Simulation summary

| Crystal | Functional | Remark | Valence offset (film less substrate) [eV] | Conduction offset (film less substrate) [eV] |
|---|---|---|---|---|
| film of P63/mmc InGaO3(0001) on P-3m1 Pr2O2S(0001) | r2SCAN+rVV10 with HSE06 band edges | 4f levels left out | -1.05 | -1.63 |
| film of P42/mnm ZnF2(100) on I4/mmm Na2HgO2(001) | r2SCAN+rVV10 with HSE06 band edges | - | -5.11 | -1.74 |
| film of Cmc21 Ge2ON2(010) on P6322 BaAl2O4(0001) | r2SCAN+rVV10 with HSE06 band edges | - | 0.614 | -0.562 |
| film of P4/nmm LaSF(101) on Pca21 CoAsS(010), lattice match 3 | r2SCAN+rVV10 with HSE06 band edges | - | -0.857 | -0.288 |
| film of I4/mmm La2O2Te(101) on P21/m HfSe3(101), lattice match 2 | r2SCAN+rVV10 with HSE06 band edges | - | -0.193 | 1.60 |
| film of P63/mmc BaAgSb(0001) on R-3 ZnPtF6(01-12) | r2SCAN+rVV10 with HSE06 band edges | - | 3.16 | -0.751 |
| film of Fm-3m RbF(100) on F-43m GaAs(110), lattice match 2 | r2SCAN+rVV10 with HSE06 band edges | - | -2.25 | 4.19 |
| film of P42/mbc SeO2(100) on P63/mmc MoSe2(0001) | r2SCAN+rVV10 with HSE06 band edges | - | -3.81 | -0.195 |
| Amm2 KNbO3(100) on P4mm BaTiO3(100) | r2SCAN+rVV10 with HSE06 band edges | - | -0.655 | -0.649 |
| film of F-43m ScNiBi(110) on I-42d CuGaS2(110) | r2SCAN+rVV10 with HSE06 band edges | - | 1.11 | -0.867 |
| Fd-3m C(100) on P63mc ZnO(10-10), fit 3 | r2SCAN+rVV10 with HSE06 band edges | - | 1.54 | 4.32 |
| film of Fdd2 Sr3As4(010) on P-4m2 Ga2AsP(100) [zincblende (110)] | r2SCAN+rVV10 with HSE06 band edges | - | 0.302 | -0.327 |